Computed values

When orthorhombic Cu2AgCo (space group Cmmm, #65) is calculated with MACE-MPA-0 (machine-learned potential), the shear modulus (Hill average) is 48.47 GPa, the Young's modulus (Hill average) is 129.5 GPa, the Poisson's ratio (Hill average) is 0.336, the longitudinal speed of sound in a polycrystal is 4.636 km/s, the transverse speed of sound in a polycrystal is 2.306 km/s and the elastic Debye temperature is 324.5 K. When hexagonal MoWS2Se2 (space group P-6m2, #187) is calculated with DFT-LDA, the volume is 18 Å³/atom. When rhombohedral TaBiBa2O6 is calculated with MACE-MPA-0 (machine-learned potential), the volume is 16 Å³/atom. We ran r²SCAN+rVV10 on monoclinic Al4Ga3P2As5 (space group Cm, #8) (-2% equibiaxial strain in (010)) and found that its computed band gap is 1.4 eV.